Simulation summary

compound, space group, system, theory, surface energy [J m-2]
MgZn, C2/m, "(001) surface, 13.8 Å film", PET-MAD-S 1.6 (machine-learned potential), 0.88